* clean Ru(10$\bar{1}$0) surface, reaction Hf(NMe2)4 → C8H23HfN4* + H* (by C-H scission; Hf(NMe2)4 = tetrakis(dimethylamido)hafnium) at a full inhibitor layer of aniline (bound by aniline → C6H6N* + ½ H2; 3.3 per nm²), less one molecule per cell,, 0.92 nm² supercell, gas pressure 10 Pa: transition-state theory on optB88-vdW//r2SCAN+rVV10 (remark: not checked against measurements; crowded by its periodic images; its electronic state is in doubt; r2SCAN+rVV10's magnetism here may be an artefact; with estimated vibrations) Arrhenius activation energy at 250 °C, relative to the adsorbed state 0.74 eV, log10 of the surface reaction rate constant relative to the adsorbed state, k in s⁻¹, T = 250 °C 1.2
* amorphous SiO2 with 4.1 OH per nm², reaction [C6H5O]* + Ru(tmm)(CO)3 → [C6H5O]Ru(tmm)(CO)2* + CO (Ru(tmm)(CO)3 = tricarbonyl(trimethylenemethane)ruthenium) at a full inhibitor layer of phenol (bound by phenol + OH* → C6H5O* + H2O; 4.1 per nm²), less one molecule per cell,, 1.45 nm² cell, gas at 10 Pa: transition-state theory on rev-vdW-DF2//r2SCAN+rVV10 (remark: not checked against measurements; from a constrained structure, not a true saddle; one patch of a glass that a learned potential made; the slab has a lower form; with estimated vibrations) Arrhenius activation energy at 250 °C, relative to the adsorbed state 2.53 eV, log10 of the surface reaction rate constant relative to the adsorbed state, k in s⁻¹, T = 250 °C -12.5, decadic logarithm of the reverse reaction rate constant, k in s⁻¹, at 250 °C 11.2, log10 of the reaction probability at 250 °C -25.9
* clean Cu(111) surface, reaction Ru(acac)2(CO)2 → Ru(acac)(CO)2* + acac* (Ru(acac)2(CO)2 = bis(acetylacetonato)dicarbonylruthenium), 1.48 nm² supercell, gas pressure 10 Pa: transition-state theory on rev-vdW-DF2//r2SCAN+rVV10 (remark: this method missed its lab check on sticking probabilities; a higher saddle may lie on the way; the adsorbed molecule has a nearly broken bond) Arrhenius activation energy at 250 °C, relative to the adsorbed state 0.22 eV, log10 of the surface reaction rate constant relative to the adsorbed state, k in s⁻¹, T = 250 °C 10.5, log10 of forward reaction events per site per second at 250 °C, disregarding the reverse reaction 4.1
* bare TiN(100) slab, reaction MoO2Cl2 → MoO2Cl2* (between the inhibitors) at a full inhibitor layer of p-toluidine (bound by toluidine → C7H8N* + ½ H2; 5.6 per nm²), less one molecule per cell,, 1.78 nm² supercell, gas pressure 10 Pa: transition-state theory on r2SCAN+rVV10 (remark: not checked against measurements; from a constrained structure, not a true saddle; the top may be a constrained point on the way into the layer; with estimated vibrations) Arrhenius activation energy at 400 °C, relative to the adsorbed state 1.41 eV, base-10 logarithm of the Arrhenius A factor for reaction from the adsorbed precursor state in s⁻¹ at 400 °C 10.9, log10 of the surface reaction rate constant relative to the adsorbed state, k in s⁻¹, T = 400 °C 0.4, decadic logarithm of the reverse reaction rate constant, k in s⁻¹, at 400 °C -14.5, log10 of the reaction probability at 400 °C -12.8
* disordered RuO2 layer on Ru(0001), with 3.8 OH per nm² (a model of ruthenium's native oxide), carrying the product of O-H* + Mo(NMe2)4 → O-Mo(NMe2)3* + HNMe2, reaction Mo(NMe2)3* + H2 → MoH(NMe2)2* + HNMe2, 1.57 nm² supercell, gas pressure 10 Pa: transition-state theory on r2SCAN+rVV10 (remark: not checked against measurements; one patch of a glass that a learned potential made; the precursor's own reaction is doubtful) Arrhenius activation energy at 250 °C, relative to the adsorbed state 1.77 eV, base-10 logarithm of the Arrhenius A factor for reaction from the adsorbed precursor state in s⁻¹ at 250 °C 10.3, log10 of the surface reaction rate constant relative to the adsorbed state, k in s⁻¹, T = 250 °C -6.8, decadic logarithm of the reverse reaction rate constant, k in s⁻¹, at 250 °C 0.4, Arrhenius-form activation energy for release of the gaseous product from the surface at 250 °C 0.73 eV, lg(A/s⁻¹), desorption of the gaseous product, T = 250 °C 17.8
* amorphous HfO$_2$ surface with an OH density of 6.7 nm⁻², reaction HfCl4 → HfCl3* + Cl* at a full inhibitor layer of hexafluoroacetylacetone (enol) (bound by Hhfac + OH* → C5HO2F6* + H2O; 2.5 per nm²), less one molecule per cell,, 1.19 nm² supercell, gas pressure 10 Pa: transition-state theory on rev-vdW-DF2//r2SCAN+rVV10 (remark: not checked against measurements; one patch of a glass that a learned potential made; the reference layer relaxed to a lower form; with estimated vibrations) Arrhenius activation energy at 250 °C, relative to the adsorbed state 0.44 eV, log10 of the surface reaction rate constant relative to the adsorbed state, k in s⁻¹, T = 250 °C 7.8, decadic logarithm of the reverse reaction rate constant, k in s⁻¹, at 250 °C 5.5, log10 of forward reaction events per site per second at 250 °C, disregarding the reverse reaction 4.0
* clean W(110) surface, reaction MoCl5 → MoCl4* + Cl* at a full inhibitor layer of butanal (bound by butanal → C4H7O* + ½ H2; 4.0 per nm²), less one molecule per cell,, 1.48 nm² supercell, gas pressure 10 Pa: transition-state theory on rev-vdW-DF2//r2SCAN+rVV10 (remark: not checked against measurements; other bonds change too; the inhibitors move aside, over an unknown barrier; with estimated vibrations) Arrhenius activation energy at 400 °C, relative to the adsorbed state 0.85 eV, log10 of the surface reaction rate constant relative to the adsorbed state, k in s⁻¹, T = 400 °C 6.9, decadic logarithm of the reverse reaction rate constant, k in s⁻¹, at 400 °C 12.6, log10 of forward reaction events per site per second at 400 °C, disregarding the reverse reaction 4.1
* Si(100)(2×1) saturated with one NH$_2$/H pair per dimer (all NH$_2$ on one side of the row), reaction N-H* + Hf(NMe2)4 → N-Hf(NMe2)3* + HNMe2 (Hf(NMe2)4 = tetrakis(dimethylamido)hafnium) at a full inhibitor layer of butanethiol (bound by BuSH + NH2* → C4H9S* + NH3; 3.4 per nm²), less one molecule per cell,, 1.18 nm² supercell, gas pressure 10 Pa: transition-state theory on HSE06-D3(BJ)//r2SCAN+rVV10 (remark: not checked against measurements; an unconfirmed saddle; with estimated vibrations) Arrhenius activation energy at 250 °C, relative to the adsorbed state 0.86 eV, log10 of the surface reaction rate constant relative to the adsorbed state, k in s⁻¹, T = 250 °C 0.3, decadic logarithm of the reverse reaction rate constant, k in s⁻¹, at 250 °C 9.1, log10 of the reaction probability at 250 °C -11.6